Computed values

compound; symmetry; case; method; calculated band gap Eg [eV]; lab value
Mg4Se3Te; Cm; +1% strain along the [010] axis, no transverse cell relaxation; r2SCANh+SOC; 3.03; -
HfNb2C3; P-3m1; -; HISS+SOC; 0.00; -
BaSrZn2Ge2; P-3m1; -; AM05; 0.00; -
Mo3TiC2Sn2; P3m1; same cell size and shape as Nb3TiC2Sn2; HSE06; 0.00; -
GaAlB2N4; R3m; P = 20 GPa; LDA; 2.56; -
Nb2CSb; P63/mmc; same cell size and shape as Hf2CSb; HISS; 0.00; -
GaB3N2P2; Imm2; -; rev-vdW-DF2; 1.04; -
KAuS3; C2/c; -; HSE06; 2.74; -
Ti3PtSe8; P-3m1; -; LDA; 0.00; -
rocksalt NaF; Fm-3m; +3% isotropic strain within the (111) plane; HSEsol; 8.24; unstrained NaF (Fm-3m): band gap 11.5 eV (approximate)
Ag2In2SeS3; C2; +0.5% isotropic strain within the (001) plane; HSE06; 1.37; -
Sn2Bi2Te4S; Cm; -; HSE06; 0.00; -